hydrogenated amorphous SiC with 42 atomic percent hydrogen (simulated as Si₄₀C₄₄H₆₀), reaction Si-H + HBr → Si-Br + H2 of one molecule with one Si-H bond, at one 1.5 Å bond picked for a low transition state, with the attacked Si bonded to 1 H and 3 C, and the leaving H to 1 Si, in the product; r2SCAN+rVV10 (remark: the glass is a bond-switching model); Bader charge on the attacked Si atom 2.62 e; partial charge (Bader) on the molecule's Br -0.69 e